According to PET-MAD-S 1.6 (machine-learned potential), HgPb3S3Se in Pmmm has a bulk modulus B of 56 GPa.

According to DFT (PBEsol), Fe5CoNi2 in I4/mmm (-1% biaxial strain in the (001) plane) has a DOS within ~0.2 eV of E_F of 0.858 states/eV per atom, an electron spin polarization in an energy window around E_F of -29.52 %, a maximum local spin moment of 2.555 μB and a half-trace of the in-plane stress tensor (compression negative) of -3.074 GPa.

At the LAK level, V2CoGa in Immm (+3.38% shear strain between [001] and [010]) shows a DOS within ~0.2 eV of E_F of 0.888 states/eV per atom and an avg. Fermi velocity v_F of 2.587 10⁵ m/s.

According to HISS, DyCuPb in P42/mmc (remark: doubtful: it includes the strain energy of another functional's geometry) has a ΔE relative to the F-43m configuration of -399.0 meV/atom.